{"compound": "Na2AuCoO4", "space_group": "Cm", "method": "r2SCAN", "total magnetic moment per atom [Bohr magnetons per atom]": 0.00}
{"compound": "AsAuBa2", "space_group": "R-3m", "method": "BEEF-vdW", "remark": "without LO-TO splitting", "ω_max(Γ) [cm-1]": 125}
{"compound": "AgAlSiSe4", "space_group": "I-4", "system": "-1% uniaxial strain along [001]", "method": "PBEsol", "total energy per atom referenced to zero strain [meV per atom]": 0.215, "uniaxial stress (tension positive) [GPa]": -0.285}
{"compound": "As3Ga3NSb", "space_group": "Pmm2", "method": "MS-PBEl", "mean density of states in a window of roughly ±0.2 eV centred on EF [states/eV per atom]": 0.436}
{"compound": "L12 Rh3V", "system": "under uniaxial strain of +2.4% in the [001] direction", "method": "LDA", "mean density of states in a window of roughly ±0.2 eV centred on EF [states/eV per atom]": 0.604, "average electron speed at the Fermi level [10⁵ m/s]": 4.843, "total energy per atom referenced to zero strain [meV per atom]": 8.059, "uniaxial stress (tension positive) [GPa]": 8.089}
{"compound": "Ge3Se2Te", "space_group": "C2/c", "method": "PET-MAD-S 1.6 (machine-learned potential)", "remark": "without LO-TO splitting", "ω_max(Γ) [cm-1]": 178}
{"compound": "Cu2GaTi", "space_group": "F-43m", "method": "HISS", "theoretical band-gap energy [eV]": 0.00}
{"compound": "Pt3Si", "space_group": "Pm-3m", "method": "LDA", "lowest q = 0 optical phonon frequency ν_opt (minus sign if imaginary) [cm-1]": -89.23}
{"compound": "As4GaIn4P", "space_group": "R3m", "system": "biaxially strained by +4.5% in the (0001) plane", "method": "HSE06", "theoretical lowest direct band-gap energy E_dir [eV]": 0.367}
{"compound": "K3SeTaTe3", "space_group": "R3m", "system": "under uniaxial strain of +0.8% in the [1-100] direction", "method": "MACE-MPA-0 (machine-learned potential)", "average volume per atom [Å³ per atom]": 39.8}
{"compound": "Ra2LaMoO6", "space_group": "Fm-3m", "method": "PBEsol", "average volume per atom [Å³ per atom]": 16.1}
{"compound": "RuIr3", "space_group": "Pm-3m", "method": "WC", "theoretical band-gap energy [eV]": 0.00}